With r2SCAN+rVV10 with HSE06 band edges, we obtain for single-layer α-In2Se3 (octahedral In down) on a VS2 electrode (remark: this method failed a lab check: a barrier's change between two contacts, against spectra) an electron barrier of 0.206 eV and a hole barrier of 1.332 eV. Calculations on a VCoSi/BeTe (001) stack with r2SCAN with HSE06 band edges (remark: this method failed its lab check) yield an electron barrier of 2.21 eV and a hole barrier of 0.19 eV. With r2SCAN+rVV10 with HSE06 band edges, we obtain for cubic YSe (100) deposited on rhombohedral RbSmSe2 (10-11) (remark: this method failed a lab check: a barrier's change between two metals on one substrate; 4f levels left out) an electron barrier of 0.10 eV and a hole barrier of 2.42 eV. Calculations on a BeCu/3C-SiC (110) stack with r2SCAN with HSE06 band edges (remark: this method failed its lab check) yield an electron barrier of 0.55 eV and a hole barrier of 1.67 eV. With r2SCAN with hybrid band edges, we obtain for an a-Si0.9Hf0.1O2 gate dielectric on 4H-SiC (remark: a learned potential made the glass; this method failed a lab check: barrier for electrons) an electron barrier of 2.43 eV. Calculations on Pt(111) on GeO2(100) (rutile structure) with r2SCAN+rVV10 with HSE06 band edges yield an electron barrier of 0.07 eV. With r2SCAN+rVV10 with HSE06 band edges, we obtain for the rock salt-structured KBr (001)/Ti (0001) interface an electron barrier of 0.89 eV. With r2SCAN with HSE06 band edges, we obtain for a TiSi/CdSe (0001) stack (remark: this method failed a lab check: a barrier's change between two contacts on one III–V crystal; this method failed a lab check: a barrier's change between two nitrides or other such compounds on Si or Ge) an electron barrier of -0.33 eV and a hole barrier of 1.75 eV.